Relaxed structures from a DFT study of Si on La's site next to interstitial H in La2O3 (P-3m1)

They can include metastable forms, forms that only their symmetry keeps from distorting, and reference structures, such as a clean host or a free molecule. Many lattices were held, and may come from another functional. Learned potentials proposed many of the starting structures, and made any amorphous part.

A supercell with the defect (1 H, 27 La, 42 O and 1 Si atoms, charge -2), relaxed in r2SCAN:
71
Lattice="9.8381 -3.408 0 1.9676 -10.224 -6.127 -1.9676 10.224 -6.127" pbc="T T T"
La 5.977 -1.135 -10.784
La 1.879 -1.045 -10.753
La 7.797 -4.623 -10.708
O 3.891 -2.148 -10.171
O 7.916 -2.261 -10.121
O 5.865 1.156 -10.139
O 9.87 -5.654 -10.029
O 1.958 1.178 -9.975
H 7.644 -6.989 -8.969
O 3.967 -4.476 -8.368
O 5.934 -1.146 -8.394
O 7.708 -4.497 -8.302
O -0.002 2.273 -8.297
O 7.834 2.329 -8.314
O 9.951 -7.996 -8.236
O 1.928 -1.1 -8.232
O 3.924 2.258 -8.225
La 7.956 -9.083 -7.691
La 5.848 -5.817 -7.708
La 2.068 -5.722 -7.657
La 9.724 -5.677 -7.663
La 7.885 -2.28 -7.654
La 3.933 -2.217 -7.7
La 5.905 1.109 -7.657
La -0.005 4.554 -7.652
La 3.875 4.548 -7.626
La 1.93 1.176 -7.527
O 6.019 -10.263 -6.332
O 1.876 3.661 -6.322
O 9.627 -3.56 -6.249
O 4.17 -0.148 -6.207
O 7.868 -0.01 -6.156
O -0.052 6.975 -6.216
O 9.871 -10.222 -6.089
O 7.809 -6.821 -6.102
O 3.996 -6.396 -6.052
O 3.883 6.78 -6.095
O 5.867 -3.386 -6.045
O 1.992 -3.327 -6.041
O 5.901 3.354 -6.033
O 7.513 6.511 -6.03
O 1.982 1.179 -4.841
La 2.016 -7.967 -4.694
La 2.002 -1.114 -4.69
La 1.93 5.754 -4.67
La 5.833 -7.904 -4.616
La 9.855 -7.932 -4.602
La 7.859 -4.577 -4.633
La 3.93 -4.494 -4.644
La 5.939 -1.22 -4.64
La 4.039 2.219 -4.572
La -0.021 2.329 -4.602
La 7.81 2.316 -4.56
O 1.928 -5.708 -3.961
O 7.925 -2.337 -3.986
O 5.963 0.995 -3.954
O 3.725 4.438 -3.998
O -0.011 4.616 -4.032
O 5.89 -5.706 -3.902
O 9.939 -5.61 -3.899
O 3.902 -2.176 -3.884
O -0.073 2.353 -2.273
O 7.859 -4.595 -2.203
O 3.918 -4.481 -2.21
O 6.003 -1.197 -2.138
O 3.587 1.758 -2.094
O 2.17 -0.648 -2.043
La 9.874 -5.587 -1.482
La 4.009 -2.263 -1.517
La 8 -2.319 -1.53
Si 2.675 0.705 -1.105

A supercell with the defect (1 H, 27 La, 42 O and 1 Si atoms, charge -2), relaxed in HSE06:
71
Lattice="9.8381 -3.408 0 1.9676 -10.224 -6.127 -1.9676 10.224 -6.127" pbc="T T T"
La 5.979 -1.136 -10.773
La 7.793 -4.634 -10.711
La 1.872 -1.049 -10.741
O 3.885 -2.14 -10.166
O 7.915 -2.267 -10.119
O 5.856 1.158 -10.132
O 9.868 -5.655 -10.023
O 1.948 1.182 -9.987
H 7.65 -6.993 -8.964
O 3.967 -4.466 -8.37
O 5.938 -1.146 -8.4
O 7.698 -4.5 -8.321
O -0.008 2.276 -8.293
O 7.822 2.327 -8.31
O 9.951 -7.996 -8.226
O 1.926 -1.092 -8.229
O 3.913 2.257 -8.217
La 7.96 -9.092 -7.694
La 5.846 -5.814 -7.713
La 2.073 -5.714 -7.668
La 9.707 -5.672 -7.668
La 7.881 -2.293 -7.661
La 3.933 -2.206 -7.709
La 5.897 1.103 -7.659
La -0.003 4.564 -7.655
La 3.856 4.554 -7.64
La 1.92 1.176 -7.539
O 6.04 -10.273 -6.348
O 9.59 -3.587 -6.27
O 1.857 3.705 -6.332
O 4.2 -0.165 -6.212
O -0.05 7.003 -6.234
O 9.867 -10.226 -6.06
O 7.807 -6.813 -6.097
O 3.995 -6.37 -6.068
O 7.871 -0.02 -6.144
O 3.865 6.763 -6.085
O 5.876 -3.378 -6.038
O 2.004 -3.309 -6.021
O 5.886 3.33 -5.998
O 7.498 6.481 -6.043
O 1.976 1.179 -4.896
La 1.994 -7.95 -4.661
La 2.01 -1.121 -4.687
La 1.935 5.755 -4.66
La 5.831 -7.901 -4.602
La 9.849 -7.929 -4.583
La 7.859 -4.578 -4.624
La 3.929 -4.489 -4.649
La 5.946 -1.224 -4.636
La 4.045 2.213 -4.559
La -0.028 2.344 -4.601
La 7.797 2.315 -4.538
O 1.922 -5.701 -3.952
O 7.937 -2.342 -3.988
O 3.717 4.423 -3.986
O -0.012 4.628 -4.033
O 5.885 -5.712 -3.903
O 9.946 -5.605 -3.892
O 3.91 -2.172 -3.888
O 5.964 0.989 -3.941
O -0.098 2.377 -2.287
O 7.851 -4.6 -2.204
O 3.915 -4.476 -2.229
O 6.017 -1.208 -2.138
O 2.192 -0.653 -2.056
O 3.605 1.745 -2.101
La 9.877 -5.585 -1.485
La 4.015 -2.263 -1.53
La 8.007 -2.325 -1.545
Si 2.697 0.691 -1.108

A supercell with the defect (1 H, 27 La, 42 O and 1 Si atoms, charge -2), relaxed in PBEsol:
71
Lattice="9.8381 -3.408 0 1.9676 -10.224 -6.127 -1.9676 10.224 -6.127" pbc="T T T"
La 5.976 -1.135 -10.776
La 0.015 2.286 -10.779
La 7.793 -4.641 -10.714
La 1.87 -1.051 -10.74
O 3.885 -2.144 -10.158
O 7.911 -2.273 -10.12
O 5.861 1.16 -10.129
O 9.866 -5.655 -10.017
O 1.946 1.184 -9.994
H 7.666 -6.986 -8.981
O 3.97 -4.466 -8.37
O 5.936 -1.145 -8.406
O 7.694 -4.505 -8.326
O -0.012 2.283 -8.304
O 7.826 2.326 -8.312
O 9.948 -7.996 -8.226
O 1.923 -1.09 -8.232
O 3.915 2.257 -8.23
La 7.956 -9.091 -7.691
La 5.847 -5.821 -7.714
La 2.074 -5.713 -7.668
La 9.7 -5.669 -7.666
La 7.88 -2.294 -7.661
La 3.933 -2.203 -7.707
La 5.898 1.1 -7.66
La 0.001 4.569 -7.65
La 3.853 4.554 -7.637
La 1.918 1.183 -7.544
O 1.865 3.693 -6.351
O 6.038 -10.275 -6.335
O 9.575 -3.576 -6.281
O 4.207 -0.163 -6.216
O -0.047 6.999 -6.23
O 7.797 -6.81 -6.105
O 3.994 -6.372 -6.07
O 7.869 -0.034 -6.138
O 3.862 6.759 -6.084
O 9.877 -10.221 -6.043
O 5.885 -3.373 -6.026
O 2.014 -3.308 -6.015
O 5.887 3.318 -5.985
O 7.513 6.465 -6.046
O 1.972 1.173 -4.904
La 2.013 -1.13 -4.693
La 1.938 5.76 -4.658
La 5.835 -7.9 -4.601
La 9.852 -7.931 -4.586
La 7.855 -4.579 -4.625
La 3.933 -4.486 -4.65
La 5.952 -1.225 -4.636
La 4.05 2.21 -4.569
La -0.034 2.34 -4.603
La 7.793 2.317 -4.534
O 7.937 -2.346 -3.971
O 3.719 4.422 -3.987
O -0.009 4.624 -4.029
O 1.929 -5.691 -3.944
O 5.884 -5.709 -3.9
O 9.941 -5.608 -3.901
O 3.917 -2.172 -3.886
O 5.964 0.987 -3.932
O -0.101 2.375 -2.287
O 7.854 -4.604 -2.202
O 3.917 -4.474 -2.227
O 6.019 -1.205 -2.132
O 2.18 -0.668 -2.066
O 3.617 1.759 -2.112
La 9.885 -5.587 -1.489
La 4.014 -2.26 -1.525
La 8.005 -2.331 -1.54
Si 2.684 0.699 -1.111

A supercell with the defect (1 H, 27 La, 42 O and 1 Si atoms, charge -2), relaxed in RPBE:
71
Lattice="9.8381 -3.408 0 1.9676 -10.224 -6.127 -1.9676 10.224 -6.127" pbc="T T T"
La 5.987 -1.142 -10.786
La 1.883 -1.048 -10.756
La 7.799 -4.623 -10.713
O 3.894 -2.147 -10.168
O 7.927 -2.263 -10.123
O 5.872 1.153 -10.145
O 9.872 -5.657 -10.029
O 1.967 1.174 -9.986
H 7.644 -6.99 -8.969
O 3.965 -4.474 -8.359
O 5.943 -1.151 -8.396
O 7.704 -4.497 -8.307
O 0.009 2.271 -8.291
O 7.838 2.327 -8.309
O 9.946 -8.002 -8.23
O 1.929 -1.101 -8.225
O 3.93 2.259 -8.224
La 7.942 -9.078 -7.689
La 5.85 -5.823 -7.709
La 2.068 -5.728 -7.658
La 9.718 -5.68 -7.663
La 7.895 -2.28 -7.655
La 3.938 -2.214 -7.699
La 5.91 1.104 -7.657
La 0 4.553 -7.648
La 3.87 4.552 -7.627
La 1.94 1.174 -7.533
O 6.013 -10.258 -6.319
O 1.886 3.671 -6.323
O 9.617 -3.571 -6.247
O 4.182 -0.15 -6.219
O 7.868 -0.012 -6.157
O -0.047 6.985 -6.218
O 9.888 -10.233 -6.091
O 7.8 -6.822 -6.11
O 3.986 -6.413 -6.051
O 3.883 6.778 -6.083
O 5.869 -3.382 -6.035
O 1.987 -3.334 -6.033
O 5.902 3.35 -6.023
O 7.529 6.517 -6.034
O 1.984 1.175 -4.844
La 2.027 -7.968 -4.704
La 1.993 -1.121 -4.696
La 1.932 5.759 -4.668
La 5.842 -7.907 -4.619
La 9.864 -7.936 -4.603
La 7.856 -4.576 -4.633
La 3.93 -4.494 -4.649
La 5.939 -1.223 -4.642
La 4.041 2.225 -4.574
La -0.015 2.327 -4.597
La 7.804 2.314 -4.559
O 1.931 -5.711 -3.958
O 7.931 -2.333 -3.982
O 5.956 0.993 -3.95
O 3.725 4.44 -3.995
O -0.011 4.614 -4.033
O 5.889 -5.707 -3.907
O 9.934 -5.614 -3.901
O 3.897 -2.171 -3.888
O -0.039 2.336 -2.266
O 7.857 -4.594 -2.197
O 3.917 -4.472 -2.213
O 6.005 -1.197 -2.13
O 2.142 -0.647 -2.053
O 3.571 1.784 -2.099
La 9.876 -5.586 -1.482
La 3.999 -2.251 -1.519
La 8.008 -2.315 -1.53
Si 2.639 0.724 -1.099
